First-principles data

RPBE predicts that ZrAl₂Si (112) (No. 119) (remark: on (112), next to Al and Zr) has a dissociation barrier of adsorbed H₂ (RPBE) of 0.33 eV, a transition-state energy ETS for dissociative adsorption of H₂ with the RPBE functional of -0.01 eV and a dissociative chemisorption energy of H₂ with fragments on neighbouring sites at the RPBE level of -0.72 eV.

RPBE gives tetragonal WSi₂ (110) (No. 139) (remark: on (110), next to W) a dissociation barrier of adsorbed H₂ (RPBE) of 0.08 eV, a transition-state energy ETS for dissociative adsorption of H₂ with the RPBE functional of -0.40 eV and a dissociative chemisorption energy of H₂ with fragments on neighbouring sites at the RPBE level of -0.44 eV.